Computed values

tetragonal ErSi₂ | PBEsol | N(E) within ~0.2 eV of EF 2.825 states/eV per atom | spin polarization near the Fermi level -84.97 % | max. atomic spin moment ms 2.401 μ_B
triclinic NaInP₂Se₃S₃ in P1 | r²SCAN+D3(BJ) | lowest zone-center optical phonon frequency (negative if imaginary) 40.81 cm^-1
Ba2PI in R-3m | GW (G0W0@PBE) | calculated lowest direct band-gap energy E_dir 2.082 eV
tetragonal K₂HgSiSe₄ in I4̄2m, uniaxial strain ε = +1.2% along [001] | vdW-DF2 | V/N 30.5 Å^3/atom
monoclinic ordered Mg₀.₇₅Zn₀.₂₅S₀.₇₅Te₀.₂₅ in Pm | SevenNet-0 (machine-learned potential) | V/N 24.6 Å^3/atom
triclinic PtS₂Cl₆ in P1̄, at p = 2 GPa | LAK | calculated energy band gap 2.09 eV
Mg4ZnO5 in Immm, at 4 GPa | PET-OMAD-S (machine-learned potential) | directionally averaged lattice thermal conductivity κL at 300 K 19.07 W/(m·K) | directionally averaged lattice thermal conductivity at 300 K without isotope scattering 20.00 W/(m·K)
monoclinic ordered Ga₂Se₂.₅S₀.₅ in Cm | LDA | V/N 25.4 Å^3/atom
rhombohedral Ir₂Ag₃ in R3̄m | SevenNet-l3i5 (machine-learned potential) | bulk modulus B 152 GPa
Mn4Pt4BiSb3 in P-43m | PET-OMat-S (machine-learned potential) | V/N 20.5 Å^3/atom
monoclinic Cu₂CdSiSTe₂Se in Cm | HSE06 | V/N 24.5 Å^3/atom
tetragonal ordered LiIn₀.₅Ga₀.₅Se₂ in I4̄, at the lattice parameters of Li₂InGaS₄ | r2SCAN | calculated lowest direct band-gap energy E_dir 2.788 eV